Simulation summary

crystal	functional	remark	energy of the defect at the boundary minus that of the same defect in bulk IrAl [eV]
diffusion of the pair of substitutional Cu and a vacancy on Al sites along the Σ5 (310)[001] symmetric tilt grain boundary in CsCl-type IrAl	RPBE	not checked against measurements	0.49